Calculated properties

V2ReRu (No. 225); r2SCAN; D_calc: 11.89 g/cm³; decomposition energy (negative if stable): 12 meV atom⁻¹; energy of cohesion: 6.16 eV atom⁻¹; N(E_F): 0.76 per eV per atom
Sr2CoGaO5 (No. 9); r2SCAN; ΔE_f: -2.35 eV atom⁻¹
K2PtCl6-type K2SiH6; r2SCAN; computed smallest direct gap: 2.97 eV
CuCdPS4 (No. 33); r2SCAN; ΔE_f: -0.47 eV atom⁻¹
ureyite (NaCrSi2O6); PBE; ΔE_f: -2.45 eV atom⁻¹
KSbTe2 (No. 140); r2SCAN+rVV10; volume: 35.3 A^3/atom
CoI2 (No. 122); r2SCAN+rVV10; D_calc: 4.94 g/cm³; energy of cohesion: 2.89 eV atom⁻¹ [measured: CoI2 (P-3m1): density 5.6 g/cm³, cohesive energy 2.52 eV per atom (heats of formation)]
LiNiN (No. 123); r2SCAN; volume: 10.7 A^3/atom
fergusonite YNbO4 (No. 15); HSE06; net magnetic moment μ: 0.00 μB/atom
Fe3RuV2O12 (No. 9); r2SCAN+U; spin polarisation of the current along its most favourable direction: 0.0 %; maximum altermagnetic splitting ΔE_max: 0.00 eV; average AM spin splitting: 0.000 eV; E(lowest non-altermagnetic order) − E(lowest altermagnetic order): -42.5 meV per magnetic atom
LaI3 (No. 63); PBEsol; ΔE_f: -1.54 eV atom⁻¹ [measured: formation enthalpy -700.8 kJ/mol (298 K)]
CsMg4Bi3 (No. 123); HSEsol; net magnetic moment μ: 0.00 μB/atom